First-principles data

monoclinic intermetallic CuAl (C2/m), Mg replacing Cu, 4i Wyckoff site of Cu, closest atom Al at a distance of 2.49 Å, unit cell with β = 125° | DFT (PBEsol) (remark: not checked against measurements) | defect formation energy relative to the lowest-energy Mg site at the Cu-rich limit where a native defect becomes spontaneous 1.19 eV | defect formation energy relative to the lowest-energy Mg site at the Al-rich limit where a native defect becomes spontaneous 0.26 eV | formation energy relative to the most stable Mg site, at the midpoint of the chemical potential range 0.72 eV